Computed values

According to r2SCAN+rVV10, Pd(111) with adsorbed PH$_{3}$ and no other surface species or termination layer (coverage 0.95 × 10¹⁴ cm⁻², molecular state) (remark: this method missed its lab check) has an electronic adsorption energy ΔE$_{ads}$, exothermic negative of -1.96 eV.